Computed values

Mn2HfP2, (100)-oriented film, thickness: approx. 8 Å, indexing: ordered cell, substitution: Fe for outermost Mn / PBEsol+DMFT / largest local d moment surviving at long times in the paramagnet 0.497 μ_B / largest equal-time local magnetic moment of any d shell 1.839 μ_B / quasi-particle mass in units of the bare band mass 1.516
CaNi4AsP2 in P4/mmm, neutral P-on-As antisite, 32-atom cell / PBEsol+DMFT / largest local d moment surviving at long times in the paramagnet 0.088 μ_B / largest equal-time local magnetic moment of any d shell 0.984 μ_B
perovskite CoNaF3, (100) surface plane, film thickness 11.2 Å / PBEsol+DMFT (remark: not the ground state) / largest local d moment surviving at long times in the paramagnet 2.934 μ_B / largest equal-time local magnetic moment of any d shell 2.946 μ_B
ZrCo2Al in Fm-3m, Sc substituting for Zr, 1 in 8 / PBEsol+DMFT / largest local d moment surviving at long times in the paramagnet 0.362 μ_B / largest equal-time local magnetic moment of any d shell 1.426 μ_B